Simulation summary

Formula  Space group  Theory  Result
tetragonal La$_3$Y$_4$Ag  P4/mmm, #123  DFT-r2SCAN  bare Drude plasma energy 2.98 eV; smallest principal value of unscreened ħω_p 1.21 eV; lowest plasmon energy 10.68 eV; localised surface plasmon Q factor (−ε$_1$/ε$_2$) for 633 nm light 0.25; solar absorptance of an opaque sample 40 %; visible transmittance T$_{vis}$ at a film thickness of 10 nm 25 %
orthorhombic BaCaPtSi$_3$  Fmmm, #69  DFT-r2SCAN  bare Drude plasma energy 2.80 eV; smallest principal value of unscreened ħω_p 1.56 eV; lowest plasmon energy 12.30 eV; solar absorptance of an opaque sample 56 %; visible transmittance T$_{vis}$ at a film thickness of 10 nm 42 %; hyperbolic window width 0.00 eV
rhombohedral ScCu$_9$In$_2$  R$\bar{3}$m, #166  DFT-r2SCAN  bare Drude plasma energy 4.99 eV; smallest principal value of unscreened ħω_p 4.76 eV; lowest plasmon energy 11.81 eV; localised surface plasmon Q factor (−ε$_1$/ε$_2$) for 633 nm light 0.63; solar absorptance of an opaque sample 28 %; visible transmittance T$_{vis}$ at a film thickness of 10 nm 25 %
tetragonal Hf$_2$Pd$_9$Te  P4/mmm, #123  DFT-r2SCAN  bare Drude plasma energy 3.25 eV; smallest principal value of unscreened ħω_p 1.96 eV; solar absorptance of an opaque sample 46 %; visible transmittance T$_{vis}$ at a film thickness of 10 nm 15 %; hyperbolic window width 0.03 eV; mean imaginary part of the interband dielectric function from 800 to 2500 nm 22